Simulation summary

Compound	Space group	Case	Theory	Remark	Ionization potential [eV]
AlIn₅As₆	P31m	(101̄0) facet, d_slab = 6.4 Å	N12-SX	-	5.43
InGa3Al2N6	C2	(100) surface, 9.6 Å film	HSE06 hybrid DFT	-	6.42
Li₂TeI₆	-	Se_{Te} defect in a sheet, 1 out of 7	DFT (PBEsol)	-	6.39
Zn₅SSe₂Te₂	Cm	(0 1 0) facet, d_slab = 6.1 Å	SOGGA	-	5.46
RhAgRb₂Cl₆	Fm3̄m	(1 1 0) facet, d_slab = 7.0 Å	DFT (PBEsol)	-	5.85
Ru₂SrBaO₆	I4̄2m	(1 0 0) facet, d_slab = 11.1 Å	HSE06 hybrid DFT	doubtful	4.92
lead polonide	Fm3̄m	(0 0 1) facet, d_slab = 16.4 Å	LAK	-	4.46
RhAsP	P2₁/c	(1 0 0) facet, d_slab = 10.9 Å	HSEsol	-	5.51
SnSiO₄	Cmmm	(0 1 0) facet, d_slab = 12.9 Å	DFT-LDA	-	7.46
Na₆OTe₂	P3̄m1	(101̄0) facet, d_slab = 11.8 Å	HSE12s	-	4.91
zinc bromide	-	Vac_{Zn}⁰ defect in a sheet, 36-atom supercell	r²SCAN+D3(BJ)-ATM	-	6.74
SnCdK₂S₄	I4̄2m	(0 0 1) facet, d_slab = 16.8 Å	optB88-vdW	-	5.89
SnCdPb₃S₅	R3m	(112̄0) facet, d_slab = 8.2 Å	r2SCAN meta-GGA	-	4.83
Al₂InPSb₂	P3m1	(112̄0) facet, d_slab = 10.7 Å	HSE06 hybrid DFT	-	5.17
lithium hexahydridoplatinate(IV)	Fm3̄m	(1 1 1) facet, d_slab = 15.3 Å	HISS	-	7.26
OsK₂Cs₂O₄	C2/m	(0 1 0) facet, d_slab = 12.8 Å	HSE06 hybrid DFT	-	3.15